Computed values

We ran r²SCAN on the (20$\bar{2}$5) surface of hexagonal Re$_2$MgN$_4$ (P6$_3$/mmc) and found that its surface energy is 2.11 J/m2.